First-principles data

Formula	Symmetry	System	Theory	Remark	Result
AlBNAs	P3m1	-	LAK	doubtful: it includes the strain energy of another functional's geometry	formation energy per atom 0.03 eV/atom
trigonal TiSiC2	P3m1	+3.6% biaxial strain in the (0001) plane	PBE	-	lowest zone-centre optic mode frequency (negative when imaginary) 61.57 cm⁻¹; mean high-frequency relative permittivity 12.62; orientationally averaged refractive index in the long-wavelength limit 3.552
trigonal Ga2AlPAs2	P3m1	+1.5% biaxial strain in the (11-20) plane	SCAN	-	V/N 22.4 Å³/atom
tetragonal BiScO3	P4mm	-	PBEsol	-	cell length a 3.802 Å; c-axis lattice parameter 4.928 Å; ρ 7.038 g/cm³; mean NN distance 2.057 Å; distance from scandium to the closest atom in its first coordination shell 1.932 Å; maximum first-shell Sc–neighbour separation r_max 2.053 Å
SnGeO4	Cmmm	-1.5% uniaxial strain along [010]	PET-MAD-S 1.6 (machine-learned potential)	without LO-TO splitting	ω_max(Γ) 823 cm⁻¹
trigonal NbMoS3Se	P3m1	-	LDA (VWN)	-	electronic density of states near the Fermi level (within about 0.4 eV) 0.365 states/eV per atom
monoclinic BaPI	Cc	+2.4% biaxial strain in the (100) plane	SevenNet-l3i5 (machine-learned potential)	-	V/N 38.0 Å³/atom
GeSi2O6	C2	+1.5% biaxial strain in the (001) plane, other dimensions held	PBE0@PBE	-	calculated bandgap 7.20 eV